DFT results

- Ta4NbC5, (001) film, about 9 Å thick, with Ti for the outermost Ta: DFT (r2SCAN) WF 3.9 eV
- Sn3Se4, point defect Bi_Sn (site 1 of 2) in a sheet, 1 out of 12: r2SCAN+SOC (remark: doubtful: the cells may differ in a second way, such as a distortion that only some of them made, so their differences needn't come from the stated change) WF 5.2 eV